CsNiCl3 (cesium nickel chloride) in P6_3/mmc, Cu-on-Ni substitution (Cu(Ni)), 25% Cu / LDA / total spin moment per cell 5 μ_B / maximum spin magnetic moment on a single atom 1.377 μ_B
SnGeSSe3 in Cm, sheet, 4 layers / PBE+D3(BJ) / cleavage energy E_cl 0.4 J/m²
CoVP2 (cobalt vanadium phosphide) in P6_3/mmc / MACE-MPA-0 (machine-learned potential) / G_VRH 94.50 GPa / modulus of elasticity (Hill average) 244.5 GPa / elastic modulus C11 271.4 GPa / elastic modulus C12 159.1 GPa / elastic modulus C13 146.9 GPa / elastic modulus C33 333.4 GPa
SiGe5N8 in R-3m, neutral vacancy on the N sublattice (V(N)) (next to 3 Ge and 1 Si), 28-atom cell, from the pure elements / vdW-DF-cx (remark: doubtful: it includes the strain energy of another functional's geometry) / formation energy E_f 2.8 eV